compound & system & method & remark & maximum cross-section σ$_{max}$ of the 1st of 3 O K-edge absorption peaks [Mb] & X-ray absorption cross-section σ at the 2nd of 3 O K-edge peaks [Mb] & σ$_{abs}$ at the 3rd of 3 O K-edge peaks [Mb] \\
\hline
a-InGaZnO$_{4}$ (low density, 4.75 g/cc) & O atom (of a hydroxyl; neighbours Ga at 1.87 Å (which has 4 O), In at 2.19 Å (6 O), In at 2.60 Å (5 O); H at 0.993 Å; 0.99 Å from the defect) at interstitial H (charge +1; as a hydroxyl; nearest metals Ga at 2.3 Å, Ga at 2.6 Å, In at 2.7 Å, Ga at 2.9 Å and Ga at 3.1 Å), 1 eV broadening, energy scale calibrated to ZnO's measured peak & LAK with a full core hole on r2SCAN geometries & not checked against measurements; a learned potential made the glass; includes a lasting rearrangement of the glass & 1.10 & 1.09 & 0.47 \\
amorphous InGaZnO_x (In/Ga/Zn molar ratio 3/2/1) & O atom (neighbours Ga at 1.82 Å (which has 4 O), Zn at 1.95 Å (4 O), Ga at 1.98 Å (5 O)), defect-free, quenched sample 6, 1 eV broadening, energy scale calibrated to ZnO's measured peak & r2SCAN with a full core hole & not checked against measurements; a learned potential made the glass & 1.23 & 0.70 & 0.35 \\